PBEsol ΔSCF on r2SCAN+rVV10 geometries predicts that an O atom (bonded to C, and to Hf of the surface) of intact adsorbed acetic acid on hydroxylated m-HfO2(-111) with 2.3 terminal OH, 2.3 bridging OH and 2.3 H2O per nm² (coverage 0.76 × 10¹⁴ cm⁻²) (remark: not checked against measurements; at best metastable, as a reacted form is lower) has an O 1s core-level shift (CLS) from the line of O bound to C in gas-phase AcOH of -0.81 eV.
HSE06 ΔSCF on r2SCAN geometries gives an O atom (neighbours Ga at 1.83 Å (which has 4 O), In at 2.07 Å (6 O), In at 2.19 Å (5 O)) in amorphous InGaZnO_x (In/Ga/Zn molar ratio 2/3/1) (sample 6, generated by quenching, no defect introduced) (remark: not checked against measurements; a learned potential made the glass) an O 1s core-level binding energy shift relative to the O average in the defect-free film of -0.01 eV.
PBEsol ΔSCF on r2SCAN geometries predicts that the magnesium-sodium pair (Mg_Si–Na_i) in alpha-quartz silicon(IV) oxide (space group P3221, #154) (charge -1, atom: O with 1 Si at 1.56 Å, 1 Mg at 1.93 Å and 1 Na at 2.14 Å, 1.9 Å from the defect) (remark: such values missed their lab check) has an O 1s core-level binding energy shift from the defect-free crystal of -2.99 eV.
r2SCAN ΔSCF predicts that the aluminum-indium pair (Al_Ga–In_Ga) in β-gallium sesquioxide (charge 0, on the Ga site with 6 O at 1.94 to 2.07 Å, atom: O with 1 Ga at 1.83 Å, 1 Al at 1.86 Å and 1 In at 2.10 Å, 1.9 Å from the defect) (remark: such values missed their lab check) has an O 1s binding energy shift with respect to the corresponding site in the pristine bulk of -0.15 eV, an O 1s binding energy minus its site-averaged value in the defect-free lattice of -0.37 eV, an initial-state O 1s binding-energy shift with respect to the corresponding site in the pristine crystal of -0.27 eV and a final-state term of the O 1s CLS (referenced to the equivalent site in the defect-free bulk) of 0.12 eV.